Simulation summary

Compound; Symmetry; Theory; Result
orthorhombic Fr4SF2; Cmmm; r2SCAN+rVV10; "modulus of rigidity (G) 7 GPa; Young's modulus 19 GPa"
RuMo2Te4; P-1; r2SCAN+rVV10; mean atomic volume 25.2 A^3/atom
tetragonal SnMg2GeSb4; I-4; HSE; "calculated direct gap Eg^dir 0.96 eV; D_calc 4.58 g/cm^3; decomposition energy ΔEd (compound minus competing phases) 40 meV/atom"
orthorhombic CaLiBr3Cl2; Pnma; r2SCAN, on the structure from HSEsol; electronic contribution to the dielectric constant (r2SCAN) 4.17
CrGe2; I4/mmm; r²SCAN; "modulus of rigidity (G) 62 GPa; Young's modulus 139 GPa"
monoclinic Cu2YO4; C2/c; HSE; "mean free path above which phonons carry half of the heat at 300 K (Boltzmann transport, HSE06) 72.0 nm; proportion of heat-carrying phonon scattering due to 4-phonon interactions at 300 K (Peierls-Boltzmann equation, HSE06 hybrid functional) 3.0 %; κL enhancement of the isotopically pure crystal over natural abundance at 300 K in HSE06 0.8 %"
orthorhombic Bi2SnBa2; Immm; r2SCAN+rVV10; "modulus of rigidity (G) 19 GPa; Young's modulus 48 GPa"
trigonal Sn3Ca2RaTe3O18; P312; HSE; calculated bandgap energy 4.54 eV